Computed values

With DFT-r2SCAN, we obtain for monoclinic Ti4BeZn3Cs8O16 in No. 6 a bulk modulus of 35 GPa.

Calculations on rhombohedral PbPoSe3 in No. 160 with r2SCAN+rVV10 yield a volume per atom of 29.3 Å3/atom.

With DFT-r2SCAN, we obtain for tetragonal BiMn2Te in No. 139 a volume per atom of 31.3 Å3/atom.

Calculations on tetragonal Sr4As2O in No. 139 with r2SCANh yield a theoretical electronic band gap of 2.02 eV.

Calculations on monoclinic Cd4SbP3 in No. 7 (temperature: 600, bands: hse06, carriers: holes, doping: 19) with strained cells' levels (r2SCAN, without spin-orbit coupling) yield a valence-band deformation potential of 1.2 eV.

With r2SCAN+U, we obtain for tetragonal CrBe19O20 in No. 115 a shear modulus of 148 GPa and a Young modulus of 362 GPa.

With HSEsol, we obtain for monoclinic IrSiTe in No. 14 a magnetic moment per atom of 0.00 Bohr magnetons per atom.

Calculations on orthorhombic Mg3Li2Rb2H5F5 in No. 71 with DFT-HSE06 yield a theoretical Eg^dir of 5.75 eV and a theoretical Eg (with SOC) of 4.91 eV.